Q: What does HSE06 give for the (110) surface of Sr2AuBi in Fm-3m (5.6 Å film)?
A: The mean NN distance is 3.246 Å, the geometric slab thickness excluding atomic radii is 2.966 Å and the shortest interatomic distance is 3.179 Å.

Q: What does HSE06 give for the (110) face of tetragonal MgZrN2 in I4_1/amd (11.0 Å thin film)?
A: The mean NN distance is 2.126 Å, the geometric slab thickness excluding atomic radii is 9.293 Å and the shortest interatomic distance is 2.065 Å.

Q: What does PBEsol give for the (100) face of tetragonal PuOF in P4/nmm (3.9 Å thin film)?
A: The mean NN distance is 2.208 Å, the geometric slab thickness excluding atomic radii is 1.937 Å and the shortest interatomic distance is 2.142 Å.

Q: What does HSE06 give for the (110) face of monoclinic Mg2Nb2O7 in C2/m (5.2 Å thin film)?
A: The mean NN distance is 1.871 Å, the geometric slab thickness excluding atomic radii is 4.305 Å and the shortest interatomic distance is 1.832 Å.

Q: What does PBEsol give for the (11-20) face of trigonal Mn2Fe5Co in P3m1 (6.1 Å thin film) (remark: doubtful)?
A: The mean NN distance is 2.342 Å, the geometric slab thickness excluding atomic radii is 4.991 Å and the shortest interatomic distance is 2.286 Å.

Task: estimate the HSE06 result for the (11-20) face of trigonal AlBNP in P3m1 (6.3 Å thin film).
Answer: mean NN distance 1.689 Å, geometric slab thickness excluding atomic radii 5.275 Å and shortest interatomic distance 1.408 Å

Q: What does r²SCAN give for the (001) face of orthorhombic Ag2S in P2_12_12_1 (10.6 Å thin film)?
A: The mean NN distance is 2.511 Å, the geometric slab thickness excluding atomic radii is 10.60 Å and the shortest interatomic distance is 2.340 Å.

Task: estimate the r²SCAN result for the (11-20) face of trigonal CsHgTlCl6 in P312 (3.4 Å thin film).
Answer: mean NN distance 2.524 Å, geometric slab thickness excluding atomic radii 3.639 Å and shortest interatomic distance 2.314 Å

Q: What does r²SCAN give for the (101) face of tetragonal MgHf4In5 in P4/mmm (9.2 Å thin film)?
A: The mean NN distance is 3.004 Å, the geometric slab thickness excluding atomic radii is 8.301 Å and the shortest interatomic distance is 2.889 Å.

Q: What does r²SCAN give for the (100) face of tetragonal Zn2InAl2 in I4/mmm (9.9 Å thin film)?
A: The mean NN distance is 2.615 Å, the geometric slab thickness excluding atomic radii is 8.056 Å and the shortest interatomic distance is 2.401 Å.

Task: estimate the PBEsol result for a (11-20)-cut slab of SrBiO3 (ca. 12 Å thick, in the ordered crystal's own setting, outermost O sites occupied by S).
Answer: mean NN distance 2.222 Å, thickness t measured between outermost atomic centres 12.39 Å and substituent–host NN distance in the slab 2.423 Å

Task: estimate the r²SCAN result for the (110) face of tetragonal FeNiZn2 in P4/mmm (7.4 Å thin film).
Answer: mean NN distance 2.460 Å, geometric slab thickness excluding atomic radii 5.669 Å and shortest interatomic distance 2.426 Å

Q: What does r²SCAN give for the (001) face of anticotunnite Mg2Si (4.0 Å thin film)?
A: The mean NN distance is 2.629 Å, the geometric slab thickness excluding atomic radii is 2.148 Å and the shortest interatomic distance is 2.629 Å.

Q: What does PBEsol give for a (10-10)-cut slab of MgLaPd2Ge2 (ca. 8 Å thick, in the ordered crystal's own setting, outermost Pd sites occupied by Ag)?
A: The mean NN distance is 2.666 Å, the thickness t measured between outermost atomic centres is 6.560 Å and the substituent–host NN distance in the slab is 2.617 Å.

Task: estimate the r²SCAN result for the (100) surface of BaCu2P2 in I4/mmm (7.9 Å film).
Answer: mean NN distance 2.483 Å, geometric slab thickness excluding atomic radii 5.952 Å and shortest interatomic distance 2.232 Å

Q: What does HSE06 give for the (100) face of tetragonal RbAuS2 in P4/mbm (15.3 Å thin film)?
A: The mean NN distance is 2.633 Å, the geometric slab thickness excluding atomic radii is 13.97 Å and the shortest interatomic distance is 2.352 Å.